First-principles data

1. NiIn2GeO6 (P2_1/c): r²SCAN+U net magnetic moment 0.0 μB/atom
2. Al2BiSb (P-4m2): r²SCAN+rVV10 net magnetic moment 0.0 μB/atom
3. CaAgSF (P4/nmm): r2SCAN net magnetic moment 0.0 μB/atom
4. ZnAl2Si2 (C2/m): r2SCAN net magnetic moment 0.0 μB/atom
5. Zr6MnTe2 (P-62m): r2SCAN net magnetic moment 0.3 μB/atom
6. ScAs3S6 (C2/m): r²SCAN+rVV10 net magnetic moment 0.0 μB/atom
7. Al(AsF6)F2 (C2/m): r2SCAN net magnetic moment 0.0 μB/atom
8. Rb2PaTiTe6 (Fm-3m): r²SCAN+rVV10 net magnetic moment 0.0 μB/atom
9. Ti2CrFe2Ga (C2/m): r2SCAN (remark: the magnetic order is undecided) net magnetic moment 0.2 μB/atom
10. Mo3N4 (P321): r2SCAN (remark: the magnetic order is undecided) net magnetic moment 0.1 μB/atom
11. SrInRhO4 (P6_3mc): r2SCAN net magnetic moment 0.0 μB/atom
12. SrCoMnN2 (Cmcm): r2SCAN net magnetic moment 0.5 μB/atom
13. Ca4SnO5 (C2/m): r2SCAN net magnetic moment 0.0 μB/atom
14. CsSb (P212121): r²SCAN+rVV10 net magnetic moment 0.0 μB/atom
15. Cu3NiS5 (Cmcm): r²SCAN+rVV10 net magnetic moment 0.0 μB/atom
16. Pt3Ge5 (Pnma): r2SCAN net magnetic moment 0.0 μB/atom